First-principles data

Compound, Space group, Functional, Volume [A^3/atom]
Li4HoSc3Se8, No. 166, r2SCAN, 21
6H-perovskite Ba3LuIr2O9, -, r2SCAN, 14